First-principles data

PBEsol run on CoPdNi2Ge4 (space group Pm) finished: formation energy = -0.39 eV per atom